DFT results

| formula | system | method | remark | core-level C 1s binding-energy shift (relative to C bonded to 3 C and Pt in gaseous Pt(MeCp)Me3) [eV] | initial-state part of the C 1s shift (relative to C bonded to 3 C and Pt in gaseous Pt(MeCp)Me3) [eV] | final-state (screening) part of the C 1s shift (relative to C bonded to 3 C and Pt in gaseous Pt(MeCp)Me3) [eV] |
|---|---|---|---|---|---|---|
| hydroxylated α-Al2O3(0001) surface with 15.3 bridging OH groups per nm² | C atom (in a molecule with no bond to the surface; bonded to 3 C and Pt) of intact adsorbed Pt(MeCp)Me3, surface concentration Γ = 0.73 nm⁻² | r2SCAN ΔSCF on r2SCAN+rVV10 geometries | not checked against measurements | -0.83 | -0.12 | -0.71 |